First-principles data

Task: estimate the PET-OMat-S (machine-learned potential) result for CeIr (space group P63/mmc).
Answer: bulk elastic modulus 112 GPa

Q: What does PET-MAD-S 1.6 (machine-learned potential) give for cubic InRhRuTi (space group No. 216)?
A: The bulk elastic modulus is 196 GPa.

Task: estimate the SevenNet-0 (machine-learned potential) result for monoclinic ordered SrTe₀.₈Se₀.₂ (space group No. 12).
Answer: bulk elastic modulus 31 GPa

Task: estimate the MACE-MPA-0 (machine-learned potential) result for tetragonal NiRuMo₂ (space group No. 139).
Answer: bulk elastic modulus 250 GPa

Task: estimate the PBEsol result for monoclinic ordered SnS₀.₄Te₀.₆ (space group No. 8).
Answer: bulk elastic modulus 46 GPa

Q: What does rVV10 give for TiPt3S8 (space group P-3m1)?
A: The bulk elastic modulus is 49 GPa.

Q: What does LDA give for cubic InRuLi₂ (space group No. 216)?
A: The bulk elastic modulus is 88 GPa.

Q: What does HSE06 give for hexagonal SnHgBa (space group No. 187)?
A: The bulk elastic modulus is 35 GPa.

Task: estimate the PBEsol result for orthorhombic In₂AlAg (space group No. 38).
Answer: bulk elastic modulus 59 GPa

Q: What does PET-OMat-S (machine-learned potential) give for tetragonal GaNiPd₂ (space group No. 123)?
A: The bulk elastic modulus is 162 GPa.

Q: What does PBEsol give for tetragonal CuNi₃Mn₂ (space group No. 123)?
A: The bulk elastic modulus is 187 GPa.

Task: estimate the PBEsol result for tetragonal Ir₂HfSi₂ (space group No. 139).
Answer: bulk elastic modulus 233 GPa

Q: What does PBEsol give for NbTiSi4 (space group Amm2)?
A: The bulk elastic modulus is 154 GPa.

Q: What does PBEsol give for orthorhombic MoNbHf₄ (space group No. 65)?
A: The bulk elastic modulus is 132 GPa.

Task: estimate the HSE06 result for cubic PbCo₂Sc (space group No. 225) (remark: doubtful).
Answer: bulk elastic modulus 87 GPa

Q: What does PET-OMAD-S (machine-learned potential) give for tetragonal ordered InAs₀.₈Sb₀.₂ (space group No. 119)?
A: The bulk elastic modulus is 49 GPa.

Task: estimate the MACE-MPA-0 (machine-learned potential) result for tetragonal CuZr₄ (space group No. 139).
Answer: bulk elastic modulus 97 GPa

Task: estimate the PET-OMat-S (machine-learned potential) result for LaZr2Ni (space group P4/mmm).
Answer: bulk elastic modulus 65 GPa

Task: estimate the PBEsol result for trigonal ordered AgGa₀.₅In₀.₅O₂ (space group No. 164).
Answer: bulk elastic modulus 135 GPa

Task: estimate the PBEsol result for trigonal Ga₂LaSi₂ (space group No. 164).
Answer: bulk elastic modulus 75 GPa

Q: What does PET-OMAD-S (machine-learned potential) give for orthorhombic CuInSrS₃ (space group No. 63)?
A: The bulk elastic modulus is 56 GPa.

Q: What does HSE06 give for BaMgSb (space group I4/mmm)?
A: The bulk elastic modulus is 34 GPa.

Q: What does PET-OMat-S+D3(BJ) (machine-learned potential) give for monoclinic ZnHgMgSSe₂ (space group No. 9)?
A: The bulk elastic modulus is 55 GPa.

Q: What does PET-OMAD-S (machine-learned potential) give for BaCaAuSb (space group F-43m)?
A: The bulk elastic modulus is 41 GPa.

Q: What does HSE06 give for Rb2CdGeS4 (space group I-4)?
A: The bulk elastic modulus is 27 GPa.

Task: estimate the rVV10 result for trigonal ordered Hf₀.₂Ti₀.₈S₀.₈Se₁.₂ (space group No. 156).
Answer: bulk elastic modulus 38 GPa

Task: estimate the PBEsol result for BaRhAl2 (space group R-3m).
Answer: bulk elastic modulus 61 GPa

Task: estimate the PBEsol result for HfTiNbSn (space group P4mm).
Answer: bulk elastic modulus 128 GPa

Q: What does HSE06 give for tetragonal Ga₂AgTi (space group No. 123)?
A: The bulk elastic modulus is 115 GPa.

Q: What does PET-OMat-S (machine-learned potential) give for Cr2PtAu5 (space group I4/mmm)?
A: The bulk elastic modulus is 117 GPa.

Task: estimate the SevenNet-l3i5 (machine-learned potential) result for monoclinic AuRbKBr₃I (space group No. 6).
Answer: bulk elastic modulus 7 GPa

Task: estimate the PBEsol result for cubic Hf₃CuN₄ (space group No. 221).
Answer: bulk elastic modulus 269 GPa